First-principles data

An In atom (in C2H6In; bonded to 2 C, and to P and In of the surface) of reacted InMe3 (split into C2H6In (on In and P) and CH3 (on P)) on bare InP(110) (coverage 0.68 per nm²) was studied in r2SCAN ΔSCF on r2SCAN+rVV10 geometries (remark: its lab check passed, but had no case like this; its calibration, in a metal, may not carry over; other products may be lower), where its In 3d5/2 core-level binding energy (CLBE, from the surface's pre-adsorption vacuum level, aligned to one measured peak) equals 448.48 eV.

Re4 supported on trimethylsilylated α-cristobalite SiO₂(101) with OSiMe3 and OH surface densities of 2.4 and 2.4 nm⁻², respectively (minimum-energy configuration found, non-reacted with the surface) was studied in DFT-PBEsol (remark: the same calculation in r2SCAN+rVV10 missed its lab check; an atom lies within the surface; may include a change of the surface itself; a lower flat form between the capping groups may have been missed; rests on an intact structure that is metastable against reacting with the surface; a cluster changed between flat and heaped in this method; the flat form may be barely stable, or a saddle; the flat form isn't level), where its binding energy per atom relative to isolated adatoms (positive = bound) equals 4.19 eV.